Crystal & Method & d$_{min}$(adatom–Mo) at the saddle point of the lowest-energy hopping path [Å] & z$_{TS}$ − z$_{top}$(clean) for the lowest-barrier hop [Å] & q$_{Bader}$ at the saddle point of the easiest hop [e] & Adatom local spin magnetic moment, magnitude, by Hirshfeld analysis at the saddle of the minimum-barrier hop [μ_B] \\
\hline
a single Zn adatom on Mo(100) & DFT (PBEsol) & 2.60 & 1.89 & -0.09 & 0.00 \\